| Formula | Symmetry | System | Theory | Remark | Result |
|---|---|---|---|---|---|
| intermetallic CaCoCu2 | R3m | - | r²SCAN+rVV10 | - | magnetic moment 0.43 μB per atom |
| Cu4S6SiSn | Cm | - | B1WC | doubtful: it includes the strain energy of another functional's geometry | energy of mixing ΔE_mix (reference states: Cu2SiS3 and Cu2SnS3, both in space group Cmc21) 5.396 meV/atom |
| AgPoRb | P4/nmm | - | r²SCAN | without LO-TO splitting | highest-frequency Γ mode without LO–TO splitting 92 cm⁻¹ |
| AlInPSb | R3m | under uniaxial strain of -1.2% in the [1-100] direction | MACE-MPA-0 (machine-learned potential) | without LO-TO splitting | highest-frequency Γ mode without LO–TO splitting 406 cm⁻¹ |